Within DFT-r2SCAN, a Zn atom (with a share of the trapped electrons; neighbours O at 1.92, 1.98 and 2.07 Å; nearest metal In at 2.62 Å; 4.04 Å from the defect) at interstitial H (charge -1; as a hydroxyl; nearest metals Zn at 2.4 Å, Zn at 2.4 Å, Zn at 2.6 Å, In at 2.9 Å and In at 3.0 Å) in a-InGaZnO (In:Ga:Zn = 2:1:2) (remark: a learned potential made the glass; it may ionize in a larger cell; metals trap two of the electrons, and in HSE06 such forms are almost never as stable as charge +1; includes a lasting rearrangement of the glass) is found to have a defect-induced increase in the s-electron population of the atom's sphere of 0.05.

An In atom (bonded to 6 O; 2.62 Å from the defect) at interstitial H (charge -1; as H on metal; nearest metals Zn at 1.7 Å, In at 2.0 Å, In at 2.6 Å, Zn at 3.0 Å and Ga at 3.1 Å) in a-InGaZnO (In:Ga:Zn = 5:1:6) was studied in DFT-r2SCAN (remark: not checked against measurements; a learned potential made the glass; usually not the lowest form at this charge; without the cell's charged background, about 0.2 eV higher per unit of positive charge; with the core hole its sign may differ), where its In 1s BE shift (initial state only) vs. mean In BE of the defect-free film equals 0.27 eV and its In 1s binding energy shift in the initial-state approximation, relative to the same atom without the defect equals 0.29 eV.

gaseous RhCp⁻ (quartet, anion of: (cyclopentadienyl)rhodium) was studied in ωB97X-D3(BJ), where its vibrational zero-point energy equals 2.244 eV.

Within r²SCAN+rVV10, the etch step (*Si)(*SiH)2SiCl + HCl(g) → (*Si)(*SiH)SiCl2 + *SiH2 (HCl breaking the Si-Si chain bond) on Si(110) surface with each topmost Si atom bonded to one H atom (1.25 nm² cell) is found to have a difference in outward supercell dipole between the transition state and the starting surface (TS minus surface) of -0.50 e Å, a Hirshfeld charge on the reacting Cl atom at the transition state of -0.29 e, a Hirshfeld charge on the reacting H atom at the transition state of -0.05 e and an outward supercell dipole with surface-bound products minus that of the starting surface of -0.08 e Å.

Mg migration by the vacancy mechanism in NiSi in Pnma (on Si's site, paired with a vacancy of Si, axes b < a < c) was studied in DFT-r2SCAN, where its Bader charge of Mg in the lowest-energy configuration equals 1.60 e, its μ(Mg) in the lowest-energy state equals 0.0 μ_B, its relaxation volume Ω_rel of the lowest-energy state equals -2.6 Å3, its d_min(Mg-Ni) in the lowest-energy configuration equals 2.44 Å and its d_min(Mg-Si) in the lowest-energy configuration equals 2.70 Å.

an extra Na atom in amorphous Al3O3N (charge +1, Fermi level at mid-gap, mean over cells' lowest sites) was studied in r²SCAN+rVV10 on r²SCAN geometries (remark: not checked against measurements; a learned potential made the glass; the glass settled further in some cells), where its solution energy referenced to bulk Na equals -1.09 eV and its solution energy relative to an isolated Na atom equals -2.22 eV.

An ordered monolayer of the alkyne C6H10 (R-C≡CH → RCC* + ½ H2, R = butyl) on pristine Cu(111) was studied in rev-vdW-DF2 (remark: this kind of calculation missed its lab check), where its surface density that minimises the energy per adsorbed molecule (3.64, 4.55 and 5.21 compared) equals 3.64 molecules/nm².

aqueous [Cu(NO3)(H2O)3] (tetrahedral, singlet, ligand bound by 1 O; ligand, in any protonation state: nitrate) was studied in ωB97M-V/SMD//B3LYP-D4 with no outer waters, where its orbital energy of the HOMO equals -8.415 eV, its lowest unoccupied MO energy (orbital may be spatially diffuse) equals 0.488 eV, its implicit-solvent free energy of solvation equals -131.6 kJ mol⁻¹ and its molecular dipole moment equals 15.26 D.

Cu at an interstitial site (Cu_i) in cubic SrTiO3 was studied in DD-RSH-CAM (remark: a lower state may be missing; this method missed its lab check on levels), where its zero-phonon line energy E_ZPL for capture of a hole by the defect with charge +1 equals 3.55 eV, its reorganisation energy λ for hole capture by a centre of charge +1 equals 1.58 eV, its ⟨ħω⟩ (h⁺ capture, initial q = +1) equals 64 meV, its HR factor S, lower limit (h⁺ capture, charge state +1) equals 24.6, its classical barrier for nonradiative hole capture in charge state +1 equals 0.62 eV and its PL peak position for radiative hole capture by the +1 charge state equals 1.97 eV.

SiMe3Cl adsorbed on amorphous Al2O3 with 7.2 F per nm² (coverage 0.90 per nm², intact) was studied in ωB97M-V//r²SCAN+rVV10 (remark: not checked against measurements; one small patch, and a learned potential made the glass; the surface is metastable, as it has a lower form), where its electronic adsorption energy ΔE_ads, exothermic negative equals -1.03 eV.

Within DFT-r2SCAN, an In atom (bonded to 6 O at 2.08 to 2.37 Å) in a-InGaZnO (In:Ga:Zn = 2:1:1) (defect-free, quenched sample 5) (remark: such values missed their lab check, which had only other elements; a learned potential made the glass) is found to have an indium-115 quadrupolar coupling C_Q of 179 MHz and an asymmetry parameter η of the electric field gradient tensor of 0.62.

Within rev-vdW-DF2, solid Ta(C5Me5)(C7H7) (C7H7 has SMILES C1=CC=C[CH-]C=C1) (molecular crystal, space group Pnma, 4 formula units per primitive cell, an ordered model of a disordered crystal) is found to have a mean distance between bonded tantalum and carbon atoms of 2.340 Å, a minimum intermolecular C–H distance of 2.78 Å, a closest intermolecular H···H contact of 2.24 Å and a closest intermolecular C···C contact of 3.52 Å.